Computed values

hexagonal HfWN2 (No. 174), biaxial ε∥ = +0.8%, (10-10) plane
functional: MS1
density of states within about 0.4 eV of the Fermi level: 0.167 states/eV per atom

orthorhombic AuCu2GaS4 (No. 40)
functional: GAM
density of states within about 0.4 eV of the Fermi level: 0.601 states/eV per atom

monoclinic Ru2MoAl7Co (No. 8)
functional: HSE06 hybrid DFT
density of states within about 0.4 eV of the Fermi level: 0.157 states/eV per atom
spin polarisation near the Fermi level: -9.83 %
largest spin moment on one atom: 1.856 μB

monoclinic CrInTe4 (No. 10), uniaxial strain ε = -3% along [010]
functional: HSE06 hybrid DFT
remark: doubtful: it relaxed to a cell whose proportions differ from the given one's by over 8%
density of states within about 0.4 eV of the Fermi level: 0.155 states/eV per atom
largest spin moment on one atom: 3.340 μB
energy relative to the unstrained cell: 7.002 meV/atom
uniaxial stress, positive in tension: -2.299 GPa

monoclinic GaBi5 (No. 15), at a pressure of 6 GPa
functional: r2SCAN+D3(BJ)
density of states within about 0.4 eV of the Fermi level: 0.484 states/eV per atom

monoclinic Au2GaS3 (No. 9)
functional: N12
density of states within about 0.4 eV of the Fermi level: 0.308 states/eV per atom

WSn3S3Se5 (Pm)
functional: TASK
density of states within about 0.4 eV of the Fermi level: 0.234 states/eV per atom

rhombohedral VPt2S6 (No. 148), FM
functional: DFT-LDA
density of states within about 0.4 eV of the Fermi level: 0.473 states/eV per atom
spin polarisation near the Fermi level: 73.47 %
largest spin moment on one atom: 1.119 μB

monoclinic PtPdCo6Si4 (No. 6)
functional: DFT (PBEsol)
density of states within about 0.4 eV of the Fermi level: 0.825 states/eV per atom
spin polarisation near the Fermi level: -19.73 %
largest spin moment on one atom: 0.599 μB

MoWCoNi2Si4 (C2), at 12 GPa
functional: r2SCAN+SOC
density of states within about 0.4 eV of the Fermi level: 0.432 states/eV per atom

trigonal W3VS2Se4Te2 (No. 156)
functional: rev-vdW-DF2
density of states within about 0.4 eV of the Fermi level: 0.238 states/eV per atom
spin polarisation near the Fermi level: -12.73 %
largest spin moment on one atom: 0.808 μB

orthorhombic Y6Au4AlGa (No. 65)
functional: HSE06 hybrid DFT
density of states within about 0.4 eV of the Fermi level: 0.422 states/eV per atom

hexagonal ZrScZn4 (No. 186), lattice parameters set to ScAgZn4 values
functional: DFT (PBEsol)
density of states within about 0.4 eV of the Fermi level: 0.944 states/eV per atom
shear modulus (Hill average): 63.53 GPa
Young's modulus (Hill average): 163.1 GPa
elastic constant C11: 224.7 GPa
elastic constant C12: 96.90 GPa
elastic constant C13: 78.96 GPa

rhombohedral Sr3In2O4Te2 (No. 166), at a pressure of 1.5 GPa
functional: r2SCAN+D3(BJ)
remark: doubtful: it relaxed to a cell whose proportions differ from the given one's by over 8%
density of states within about 0.4 eV of the Fermi level: 0.222 states/eV per atom

orthorhombic ZrRuSi (No. 62), uniaxial strain ε = +1.2% along [001]
functional: r2SCAN+SOC
density of states within about 0.4 eV of the Fermi level: 0.446 states/eV per atom

TaAg3Al2 (P63/mmc)
functional: DFT (PBEsol)
density of states within about 0.4 eV of the Fermi level: 0.453 states/eV per atom
shear modulus (Hill average): 41.75 GPa
Young's modulus (Hill average): 113.0 GPa
elastic constant C11: 217.8 GPa
elastic constant C12: 125.5 GPa
elastic constant C13: 72.10 GPa

monoclinic Ni4AgPdSn8 (No. 12), biaxial ε∥ = -3%, (001) plane
functional: HISS
density of states within about 0.4 eV of the Fermi level: 0.245 states/eV per atom
mean in-plane stress, positive in tension: -5.753 GPa

trigonal Pt2Re2Se5Te3 (No. 156)
functional: r2SCAN+rVV10
density of states within about 0.4 eV of the Fermi level: 0.526 states/eV per atom
spin polarisation near the Fermi level: 17.90 %

orthorhombic MnCo5Tl6 (No. 65), biaxial ε∥ = +2%, (001) plane
functional: DFT (PBEsol)
density of states within about 0.4 eV of the Fermi level: 1.023 states/eV per atom
spin polarisation near the Fermi level: -43.37 %
largest spin moment on one atom: 3.608 μB
energy relative to the unstrained cell: 4.716 meV/atom
mean in-plane stress, positive in tension: 2.239 GPa

tetragonal NbCo2Ag (No. 123), P4/mmm configuration, 67% heteroatomic pairs
functional: AM05
density of states within about 0.4 eV of the Fermi level: 0.492 states/eV per atom

orthorhombic HfTi2Cu4Si4 (No. 44), biaxial ε∥ = +0.5%, (010) plane
functional: r2SCAN meta-GGA
density of states within about 0.4 eV of the Fermi level: 0.484 states/eV per atom
energy relative to the unstrained cell: 0.472 meV/atom
mean in-plane stress, positive in tension: 1.426 GPa

pyrite-type PdSe2, at a pressure of 2 GPa
functional: TPSS
density of states within about 0.4 eV of the Fermi level: 0.557 states/eV per atom

monoclinic Ag8SbP2 (No. 12)
functional: r2SCAN meta-GGA
density of states within about 0.4 eV of the Fermi level: 0.213 states/eV per atom

orthorhombic Zr3GeP (No. 63)
functional: r2SCAN+rVV10
density of states within about 0.4 eV of the Fermi level: 0.562 states/eV per atom